First-principles data

* NaAgO (F-43m, No. 216), (001) in-plane biaxial strain of +2%: PBE energy relative to the unstrained structure 4.704 meV atom⁻¹, half-trace of the in-plane stress tensor (compression negative) 2.456 GPa
* wurtzite ZnSe (P63mc), +0.5% uniaxial strain along [0001]: PET-OMAD-S (machine-learned potential) energy relative to the unstrained structure 0.190 meV atom⁻¹, uniaxial tensile stress (negative in compression) 0.530 GPa
* Cd₂HgS₃ (P3m1, No. 156), (0001) in-plane biaxial strain of +2%: PET-OMAD-S (machine-learned potential) energy relative to the unstrained structure 5.798 meV atom⁻¹, half-trace of the in-plane stress tensor (compression negative) 1.877 GPa
* MgGeN₂ (P3m1, No. 156), (0001) plane strained biaxially by +3%, remaining dimensions unchanged: PET-OMAD-S (machine-learned potential) energy relative to the unstrained structure 21.07 meV atom⁻¹, half-trace of the in-plane stress tensor (compression negative) 8.731 GPa
* wurtzite InSb (P6₃mc, No. 186), (11-20) in-plane biaxial strain of -1%: revPBE+D3(BJ) energy relative to the unstrained structure 1.667 meV atom⁻¹, half-trace of the in-plane stress tensor (compression negative) -0.782 GPa
* Cs₂KInI₆ (Fm-3m, No. 225), (001) in-plane biaxial strain of -1.2%: r2SCAN energy relative to the unstrained structure 1.514 meV atom⁻¹, half-trace of the in-plane stress tensor (compression negative) -0.398 GPa
* ScTaS₂ (P-3m1, No. 164), (11-20) in-plane biaxial strain of +1.5%: PBE energy relative to the unstrained structure 5.057 meV atom⁻¹, half-trace of the in-plane stress tensor (compression negative) 3.554 GPa
* ordered Hf₀.₅Zr₀.₅O₂ (P-4m2, No. 115), (001) in-plane biaxial strain of +1.5%: LDA energy relative to the unstrained structure 8.759 meV atom⁻¹, half-trace of the in-plane stress tensor (compression negative) 8.967 GPa
* ordered W₀.₂₅Mo₀.₇₅C (Pmm2, No. 25), (001) in-plane biaxial strain of +1.6%: SevenNet-0 (machine-learned potential) energy relative to the unstrained structure 9.500 meV atom⁻¹, half-trace of the in-plane stress tensor (compression negative) 8.690 GPa
* Cs₄ZrSnI₁₂ (R-3m, No. 166), (11-20) plane strained biaxially by +2.25%, remaining dimensions unchanged: PET-MAD-S 1.6+D3(BJ) (machine-learned potential) energy relative to the unstrained structure 3.531 meV atom⁻¹, half-trace of the in-plane stress tensor (compression negative) 0.573 GPa
* ordered Sc₀.₈Al₀.₂N (R-3m, No. 166), (0001) plane strained biaxially by +2.4%, remaining dimensions unchanged: PET-OMAD-S (machine-learned potential) energy relative to the unstrained structure 18.54 meV atom⁻¹, half-trace of the in-plane stress tensor (compression negative) 11.21 GPa
* 2H-SnS₂ (P-3m1, No. 164), +0.75% shear deformation between [11-20] and [0001]: PBE+D3(BJ) energy relative to the unstrained structure 0.046 meV atom⁻¹, σ_shear 0.083 GPa
* LaCuOSe (P4/nmm, No. 129), (110) plane strained biaxially by +2%, remaining dimensions unchanged: PBE energy relative to the unstrained structure 6.369 meV atom⁻¹
* Cu6InAuS4 (R-3), -1% biaxial strain in the (10-10) plane: PET-OMAD-S (machine-learned potential) (remark: doubtful: the cells may differ in a second way, such as a distortion that only some of them made, so their differences needn't come from the stated change) energy relative to the unstrained structure -0.271 meV atom⁻¹, half-trace of the in-plane stress tensor (compression negative) -0.256 GPa
* GeSi9 (I-4), -0.8% biaxial strain in the (001) plane: MACE-MPA-0 (machine-learned potential) energy relative to the unstrained structure 1.045 meV atom⁻¹, half-trace of the in-plane stress tensor (compression negative) -1.007 GPa
* TaNb6N7 (P-6m2), +1.2% biaxial strain in the (0001) plane: MACE-MPA-0 (machine-learned potential) energy relative to the unstrained structure 7.529 meV atom⁻¹, half-trace of the in-plane stress tensor (compression negative) 9.084 GPa
* h-BN, -0.8% [1-100] uniaxial strain: rev-vdW-DF2 energy relative to the unstrained structure 1.573 meV atom⁻¹, uniaxial tensile stress (negative in compression) -6.802 GPa
* AlAsS2Se2 (P-4), +1% uniaxial strain along [110]: PET-OMat-S+D3(BJ) (machine-learned potential) energy relative to the unstrained structure 0.050 meV atom⁻¹, uniaxial tensile stress (negative in compression) 0.073 GPa
* ordered In₀.₆₂₅Ga₀.₃₇₅ (Pmmm, No. 47), +2.25% shear deformation between [001] and [010]: PET-MAD-S 1.6 (machine-learned potential) energy relative to the unstrained structure 0.260 meV atom⁻¹, σ_shear 0.133 GPa
* PbTiCl₃I₃, sheet, -1.6% equibiaxial in-plane strain: PBEsol energy relative to the unstrained structure 2.182 meV atom⁻¹, mean in-plane stress (σ_xx + σ_yy)/2 (negative in compression) -0.255 N/m
* Hf₂TiN₃ (Immm, No. 71), (010) in-plane biaxial strain of +1.5%: PET-MAD-S 1.6 (machine-learned potential) energy relative to the unstrained structure 8.272 meV atom⁻¹, half-trace of the in-plane stress tensor (compression negative) 7.626 GPa
* HfZr₂TaSe₈ (C2/m, No. 12), +1.2% shear deformation between [001] and [010]: rev-vdW-DF2 energy relative to the unstrained structure 0.511 meV atom⁻¹, σ_shear 0.554 GPa
* MnFeNi₆ (P4/mmm, No. 123), +0.8% [001] uniaxial strain: MEAM (force field) energy relative to the unstrained structure 0.363 meV atom⁻¹, uniaxial tensile stress (negative in compression) 1.297 GPa
* InGaAl₂O₆ (Cm, No. 8), under uniaxial strain of -3% in the [100] direction, other dimensions fixed: PBEsol energy relative to the unstrained structure 7.024 meV atom⁻¹, uniaxial tensile stress (negative in compression) -6.448 GPa